Computed values

According to DFT (PBEsol), AgGaGeSe4 (space group I-4, no. 82) has a formation energy per atom of -0.35 eV/atom.
According to BLYP, Zr2InSn (space group P4/mmm, no. 123) has a formation energy per atom of -0.21 eV/atom.
At the DFT-LDA level, HfTaW2Mo4 (space group P4/mmm, no. 123) (remark: doubtful: it includes the strain energy of another functional's geometry) shows a formation energy per atom of -0.11 eV/atom.
At the rev-vdW-DF2 level, Hg2Zn3S4Se (space group Imm2) shows a formation energy per atom of -0.61 eV/atom.
At the OFR2 level, alpha-tungsten monoboride (space group I4_1/amd, no. 141) (remark: doubtful: it includes the strain energy of another functional's geometry) shows a formation energy per atom of -0.36 eV/atom. As measured, WB (I41/amd) has a formation enthalpy of -63 kJ/mol, or -0.326 eV/atom (α, tetragonal Bg α-MoB-type, 298 K).
At the MACE-MPA-0 (machine-learned potential) level, Ca2Co3Cu (space group R-3m, no. 166) shows a formation energy per atom of 0.07 eV/atom.
According to DFT (PBEsol), Li2ZnGeSe4 (space group I-42m, no. 121) has a formation energy per atom of -0.74 eV/atom.
According to r2SCAN meta-GGA, ordered MgSe1.5S0.5 (space group Pm, no. 6) has a formation energy per atom of -0.90 eV/atom.
At the DFT (PBEsol) level, NaInSTe (space group Cc, no. 9) shows a formation energy per atom of -0.70 eV/atom.
At the DFT-LDA level, Al5B2P2N5 (space group R3m) (remark: doubtful: it includes the strain energy of another functional's geometry) shows a formation energy per atom of -1.05 eV/atom.
At the DFT (PBEsol) level, CsLuSSe (space group R3m, no. 160) shows a formation energy per atom of -1.75 eV/atom.
According to TM, ordered In0.4Al0.6N (space group I-4m2, no. 119) has a formation energy per atom of -0.79 eV/atom.
At the rVV10 level, ordered CuGaS1.5Se0.5 (space group R3m, no. 160) shows a formation energy per atom of -0.35 eV/atom.
At the DFT (PBEsol) level, Ni10SnGe (space group C2/m) shows a formation energy per atom of -0.14 eV/atom.
At the AM05 level, MgYScPt2 (space group I-4m2, no. 119) (remark: doubtful: it includes the strain energy of another functional's geometry) shows a formation energy per atom of -0.86 eV/atom.
According to vdW-DF-cx, clinopyroxene MgGeO3 (space group C2/c) (remark: doubtful: it includes the strain energy of another functional's geometry) has a formation energy per atom of -2.22 eV/atom. As measured, MgGeO3 (phase not stated) has a formation enthalpy of -1208.3 kJ/mol (298 K).
According to HSE06 hybrid DFT, Ba2La2Cu2S4TeSe (space group Amm2) has a formation energy per atom of -1.84 eV/atom.
At the optB88-vdW level, HfTiAgCu (space group P4mm, no. 99) (remark: doubtful: it includes the strain energy of another functional's geometry) shows a formation energy per atom of -0.11 eV/atom.
At the vdW-DF2 level, ordered V2CS0.5Se0.5 (space group P-6m2, no. 187) shows a formation energy per atom of -0.60 eV/atom.
According to r2SCAN meta-GGA, SrTiF5 (space group C2/c, no. 15) has a formation energy per atom of -3.91 eV/atom.
According to DFT-LDA, Sn4HfS4Se6 (space group P3m1, no. 156) (remark: doubtful: it includes the strain energy of another functional's geometry) has a formation energy per atom of -0.60 eV/atom.
According to DFT (PBEsol), ordered Cd0.75Hg0.25S (space group P-43m, no. 215) has a formation energy per atom of -0.53 eV/atom.
According to r2SCAN meta-GGA, ordered AgI0.25Cl0.25Br0.5 (space group I-4, no. 82) has a formation energy per atom of -0.51 eV/atom.
According to HSE06 hybrid DFT, Zr4In2BO (space group P-3m1, no. 164) (remark: doubtful: it includes the strain energy of another functional's geometry) has a formation energy per atom of -0.97 eV/atom.